{"compound": "Pb2SnF6", "space_group": "P21", "method": "DFT-PBEsol", "net spin moment [μB per atom]": 0.00}
{"compound": "AuMnPd", "space_group": "No. 129", "method": "DFT-r2SCAN", "atomic volume [Å^3/atom]": 15.9}
{"compound": "IrRbTe2", "space_group": "No. 166", "method": "DFT-PBE", "formation energy from the elements [eV per atom]": -0.49}
{"compound": "Al4Ga5Pd2Th3", "space_group": "No. 71", "method": "DFT-r2SCAN", "formation energy from the elements [eV per atom]": -0.66}
{"compound": "CaI6MgRb2", "space_group": "No. 225", "method": "DFT-HSE06", "computed electronic band gap [eV]": 3.72}
{"compound": "V2SbS4Cl3", "space_group": "P3", "method": "DFT-r2SCAN", "remark": "the magnetic order is undecided", "max. atomic moment [μB]": 0.94, "magnetization [T]": 0.09, "energy of the lowest non-ferromagnetic order relative to the ferromagnetic state [meV per magnetic atom]": 0.0}
{"compound": "NiPtTe", "space_group": "Pnma", "method": "DFT-r2SCAN", "G-modulus [GPa]": 34, "Young modulus [GPa]": 95}
{"compound": "PNH3Cl3", "space_group": "P21/m", "method": "r2SCAN+D4", "atomic volume [Å^3/atom]": 15.8}
{"compound": "Co3Fe6Ga3O16", "space_group": "No. 6", "method": "DFT-HSE06", "electronic band gap at the HSE06 level [eV]": 0.71}
{"compound": "I4TlY", "space_group": "No. 13", "method": "DFT-r2SCAN", "formation energy from the elements [eV per atom]": -1.32}
{"compound": "B26Be7", "space_group": "No. 1", "method": "r2SCANh", "formation energy from the elements [eV per atom]": -0.01}
{"compound": "AsCo2O6", "space_group": "No. 34", "method": "r2SCAN+U", "net spin moment [μB per atom]": 0.11}
{"compound": "LuPdTe", "space_group": "No. 216", "method": "DFT-r2SCAN", "formation energy from the elements [eV per atom]": -0.88}
{"compound": "La2TeI2", "space_group": "R-3m", "method": "DFT-r2SCAN", "net spin moment [μB per atom]": 0.00}
{"compound": "LiBrO4·3H2O", "space_group": "No. 186", "method": "r2SCAN+D4", "net spin moment [μB per atom]": 0.00}
{"compound": "Ta2Ni3Ir2Pt", "space_group": "P21/m", "method": "DFT-r2SCAN", "net spin moment [μB per atom]": 0.00}